Computed values

* gaseous Cr(CO)5(N2), name: pentacarbonyl(dinitrogen)chromium: B2GP-PLYP-D3(BJ)//ωB97X-D3(BJ) vertical ionization energy 9.05 eV
* hydroxylated α-cristobalite SiO2(101) with 4.9 single silanols per nm², reaction O-H* + V(NEtMe)4 → O-V(NEtMe)3* + HNEtMe (first ligand exchange), 1.63 nm² cell: HSE06-D3(BJ)//r2SCAN+rVV10 (remark: r2SCAN+rVV10 missed its lab check on barriers; a barrierless path may exist; a higher saddle may lie on the way; other bonds change too; the saddle covers only a later part of the step) overall barrier (largest rise from any state to a later one, desorption included) 0.50 eV
* amorphous CaMgSi2O6, reaction Ca-O + H2 → Ca-H + H-O of one molecule with one Ca-O bond, at one 2.47 Å bond picked as typical, with the attacked Ca bonded to 5 O, and the leaving O to 1 Si, 2 Mg and 1 Ca at angles of 92°, 97° and 117° to the bond: r2SCAN on r2SCAN+rVV10 geometries (remark: not checked against measurements; a learned potential made the glass; the search is unsure in glasses with a metal; includes a lasting rearrangement of the glass) energy of the molecule beside the bond before it reacts (relative to the free gas and the empty glass) 0.11 eV
* m-zirconia, Ta-Y pair (TaZr–YZr), charge +1, spin 1/2, about C1 symmetry, nucleus: Y with 7 O at 2.18 to 2.36 Å, part of the defect, 2.36 Å from the atom with the most spin: DFT-HSE06 net spin on the atom (in its Voronoi cell) -0.005 electrons, net s spin on the atom (in its PAW sphere) -0.001 electrons, net p spin on the atom (in its PAW sphere) -0.003 electrons, net d spin on the atom (in its PAW sphere) -0.007 electrons
* clean Si0.75Ge0.25(001)-(2×1) strained to Si (−1.0%), reaction Se (adatom) + Si (top layer) → Se (top layer) + Si (adatom) (an adatom's exchange into the top layer), 2.36 nm² cell: r2SCAN+rVV10 (remark: not checked against measurements; a bare dimer is flat rather than buckled in some state; one random arrangement of the alloy) reaction energy 0.40 eV
* the gas-phase protolysis Ir(Me-amd)(CO)2 + HCOOH → Ir(HCOO)(CO)2 + HMe-amd, HMe-amd: N,N'-dimethylacetamidine, Me-amd: N,N'-dimethylacetamidinate: ωB97X-D3(BJ) Ir-N distance (reacting bond in the first reactant) 2.08 Å, Ir-N Mayer bond order (reacting bond in the first reactant) 1.02, Hirshfeld charge on the Ir in the first reactant 0.06 e, H-O distance (reacting bond in the second reactant) 0.97 Å, H-O Mayer bond order (reacting bond in the second reactant) 0.95
* P on In's site near the interface of pseudomorphic In0.5Ga0.5As on InP(001), 1.0 Å into the InP from interface 1, at a site bonded to 2 As + 2 P, Fermi level at the VBM of In0.5Ga0.5As, against black P and tetragonal In: HISS (remark: one site in one model; a hybrid's energy for a metal is a doubtful reference; not checked against measurements) formation energy (charge +2) 1.81 eV, formation energy (charge +1) 2.37 eV, formation energy (charge 0) 3.13 eV, formation energy (charge -1) 4.50 eV
* gaseous tBuCHO, name: 2,2-dimethylpropanal: binary-encounter-Bethe (BEB) theory on G0W0 levels//ωB97X-D3(BJ) (remark: not checked against measurements) electron-impact ionization rate coefficient (Maxwellian electrons, kT = 2 eV) 1.9e-16 m³/s, electron-impact ionization rate coefficient (Maxwellian electrons, kT = 3 eV) 2e-15 m³/s, electron-impact ionization rate coefficient (Maxwellian electrons, kT = 5 eV) 1.5e-14 m³/s, electron-impact ionization rate coefficient (Maxwellian electrons, kT = 10 eV) 9.2e-14 m³/s